| Crystal | Symmetry | Case | Functional | Remark | Result | observed |
|---|---|---|---|---|---|---|
| orthorhombic Mg2ZnSn5O8 | Pmm2 | - | r2SCAN meta-GGA | doubtful: it includes the strain energy of another functional's geometry | heat of formation -1.60 eV/atom | - |
| monoclinic Ta3Mo8 | C2/m | (110)-oriented surface, 8.3 Å thick film | r2SCAN+rVV10 | - | computed Eg 0.00 eV | - |
| tetragonal TaMo7 | P4/mmm | neutral Ta vacancy (VTa), calculated in a cell of 32 atoms | r2SCAN+SOC | - | density of states within about 0.4 eV of the Fermi energy 0.575 states/eV per atom | - |
| Zr3RhN | - | (110)-cut slab, with a thickness of about 9 Å, orientation given in the ordered crystal's own axes | MS0 | - | E_vac − EF 3.24 eV | - |
| tetragonal V5Al4 | I4/mmm | - | HSE06 hybrid DFT | - | density of states within about 0.2 eV of the Fermi energy 0.379 states/eV per atom | - |
| orthorhombic Zn2CdTe3 | Cmc21 | (100)-oriented surface, 6.6 Å thick film | HISS | - | valence band maximum below the vacuum level 6.36 eV | - |
| L12 TiAl3 | Pm-3m | Ni replacing Al (NiAl), sublattice concentration 1/24 | HISS | - | density of states within about 0.4 eV of the Fermi energy 0.344 states/eV per atom | - |
| Hf2SiGe | P4/mmm | - | DFT-LDA | - | bulk modulus K 136 GPa | - |
| tetragonal Ta3W4Cr | P4/mmm | - | PET-OMat-S (machine-learned potential) | - | lowest ω_opt(Γ) (< 0 if imaginary) 52.06 cm-1 | - |
| trigonal NaBa2Ta3O9 | P-3m1 | neutral Ta vacancy (VTa) (site 1 of 2), vs. pure elements, 30 atoms/cell | DFT (PBEsol) | - | formation energy E_f 5.71 eV | - |
| monoclinic Sr3Ag9In2 | C2/m | La replacing Sr (LaSr) (18-fold site), sublattice concentration 1/6 | DFT (PBEsol) | - | density of states within about 0.4 eV of the Fermi energy 0.450 states/eV per atom | - |
| orthorhombic TaW3Mo8 | Immm | - | PET-MAD-S 1.6 (machine-learned potential) | - | modulus of rigidity (Hill average) 99.99 GPa; VRH Young's modulus 256.6 GPa; VRH Poisson's ratio 0.283; aggregate compressional wave velocity VP 5.047 km s⁻¹; speed of sound (shear waves, polycrystal) 2.776 km s⁻¹; θD from the mean sound velocity 365.6 K | - |
| rhombohedral Pb2Sn2SeTe3 | R-3m | neutral H interstitial (H_i), vs. pure elements, 32 atoms/cell | r2SCAN+rVV10 | - | formation energy E_f 1.41 eV | - |
| monoclinic In3Ga2P2As3 | Cm | (010)-oriented surface, 4.1 Å thick film | r2SCAN+D3(BJ)-ATM | - | electron affinity χ 3.52 eV | - |
| monoclinic Ca2NbN3 | C2/c | - | HSE06 hybrid DFT | - | computed Eg 2.09 eV | - |
| stannite Cu2ZnSiTe4 | I-42m | Hg substituting for Zn, 1 in 4 | HSE06 hybrid DFT | - | computed width of the largest electronic gap close to EF 0.897 eV; computed E_LUMO − E_HOMO 0.897 eV | undoped Cu2ZnSiTe4 (stannite, I-42m): band gap 1.47 eV (300 K, direct) |
| hexagonal CaZnSi | P63/mmc | - | HISS | - | density of states within about 0.4 eV of the Fermi energy 0.152 states/eV per atom | - |
| orthorhombic YAlN2 | Pna21 | (010)-oriented surface, 10.5 Å thick film | HISS+SOC | doubtful: it includes the strain energy of another functional's geometry | surface energy γ 1.59 J/m2 | - |
| Ba2CaSnTe4 | P2/m | - | DD-r2SCANH | - | computed width of the largest electronic gap close to EF 2.377 eV; computed E_LUMO − E_HOMO 2.377 eV | - |
| FeAl3Si2 | I4cm | - | DFT (PBEsol) | - | density of states within about 0.4 eV of the Fermi energy 0.244 states/eV per atom | - |
| hexagonal Y8CoIn3 | P63mc | - | r2SCAN meta-GGA | - | computed E_LUMO − E_HOMO 0.000 eV | - |
| hexagonal SrRh6Sb3As | P-6m2 | Ni replacing Rh (NiRh) (11-fold site), sublattice concentration 1/18 | r2SCAN+rVV10 | - | density of states within about 0.4 eV of the Fermi energy 0.447 states/eV per atom | - |
| Hf2NbTe6 | - | neutral Te vacancy (VTe) (next to 3 Hf) in a sheet, vs. pure elements, 27 atoms/cell | PET-MAD-S 1.6 (machine-learned potential) | - | formation energy E_f 2.34 eV | - |
| hexagonal Nb2Cu3Al | P63/mmc | (10-10)-oriented surface, 12.8 Å thick film | r2SCAN meta-GGA | doubtful | spin polarization ratio near the Fermi energy -35.59 % | - |
| rhombohedral Ti3PtSe6 | R-3 | neutral Pt-on-Se antisite (PtSe), vs. pure elements, 30 atoms/cell | r2SCAN+SOC | doubtful: it includes the strain energy of another functional's geometry | formation energy E_f 1.62 eV | - |
| tetragonal Fe2Al | I41/amd | (001)-oriented surface, 5.6 Å thick film | GAM | doubtful: it includes the strain energy of another functional's geometry | surface energy γ 2.37 J/m2 | - |
| rhombohedral Ru2CoNi2Al3 | R3m | neutral Co vacancy (VCo), calculated in a cell of 32 atoms | r2SCAN+rVV10 | - | density of states within about 0.4 eV of the Fermi energy 0.466 states/eV per atom; spin polarization ratio near the Fermi energy -33.13 %; total spin moment per cell 10.28 Bohr magnetons; largest atomic spin magnetic moment 2.232 Bohr magnetons | - |
| B-Nb2O5 | - | Y replacing Nb (YNb), dopant: Y, 12.5% | HSE06 hybrid DFT | - | total spin moment per cell 2 Bohr magnetons; largest atomic spin magnetic moment 0.624 Bohr magnetons | - |
| MgMnBi2S4Cl2 | C2/m | (010) surface, 5.7 Å film | r2SCAN+rVV10 | not the ground state; doubtful: it includes the strain energy of another functional's geometry | surface energy γ 0.78 J/m2 | - |
| Co2Ni3Al2 | C2/m | (110) surface, 9.8 Å film | DFT (PBEsol) | - | E_vac − EF 4.54 eV | - |
| trigonal Nb2C | P-3m1 | Sr replacing Nb (SrNb), sublattice concentration 1/18 | r2SCAN+D3(BJ)-ATM | - | substitutional energy 4.62 eV | - |
| hexagonal Ni6InSb | P-6m2 | neutral Sb-on-Ni antisite (SbNi) (site 1 of 2), calculated in a cell of 24 atoms | r2SCAN meta-GGA | - | average outward displacement of the defect's nearest neighbors 0.077 Å; maximum host-atom displacement 0.264 Å | - |